First-principles data

We ran PET-OMAD-S (machine-learned potential) on YSc5N6 [Pmmm] and found that its bulk modulus is 194 GPa.
We ran DFT (PBEsol) on RbLiHgTe2 [I-4m2] and found that its bulk modulus is 21 GPa.